Calculated properties

GeO₄Ti (space group No. 119) | r2SCAN | cell parameter a: 3.708 Å | c-axis length: 9.628 Å | calculated density: 4.627 g/cm3 | average nearest-neighbor distance: 1.897 Å | d_min(Ti–any atom): 1.925 Å
CN₄Ta₂W₃ (space group No. 156) | PBEsol+SOC | calculated VBM–CBM gap: 0.0 eV
Cd4Hg2S4TeSe (space group P1), +4.5% biaxial strain in the (001) plane | PBEsol (remark: without LO-TO splitting) | highest-frequency Γ mode without LO–TO splitting: 263 1/cm
Ge₂IrLaMg (space group No. 119) | PBEsol | frequency of the lowest Γ-point optical mode (negative values denote imaginary frequencies): 91.96 1/cm | ab-plane electron-phonon resistivity at 300 K: 33.42 μΩ·cm | phonon resistivity ρph parallel to c at T = 300 K: 30.00 μΩ·cm | λe-ph: 0.271 | electron mean free path (EMFP) at 300 K: 7.381 nm
Cr₂V (space group No. 227) | HSE06 (remark: without LO-TO splitting) | highest-frequency Γ mode without LO–TO splitting: 476 1/cm
B₂In₃NP₄ (space group No. 160) | PBEsol | calculated VBM–CBM gap: 0.0 eV
ordered Cd₀.₈Hg₀.₂S (space group No. 119) | MS1 (remark: doubtful: it includes the strain energy of another functional's geometry) | heat of formation: -0.5 eV per atom
Br₆CdCsY (space group No. 149) | PBE0-1/3 | calculated VBM–CBM gap: 6.0 eV
CaPb₂SnTe₄ (space group No. 10), uniaxial [001] strain of +1.2% | HSE06 | calculated VBM–CBM gap: 0.9 eV
AlAu (space group No. 62) | vdW-DF-C09 (remark: doubtful: it relaxed to a cell whose proportions differ from the given one's by over 8%) | electronic density of states near the Fermi level (within about 0.2 eV): 0.244 states/eV per atom
Ir₂MnSc₂Sn (space group No. 164) | r2SCAN+rVV10 | electronic density of states near the Fermi level (within about 0.2 eV): 0.348 states/eV per atom | spin polarisation in the vicinity of the Fermi level: 26.38 % | largest single-site spin moment (m_max): 4.095 Bohr magnetons
SnTe₃ (space group No. 123) | MS-PBEl (remark: doubtful) | electronic density of states near the Fermi level (within about 0.2 eV): 0.511 states/eV per atom | ⟨vF⟩: 9.495 10⁵ m/s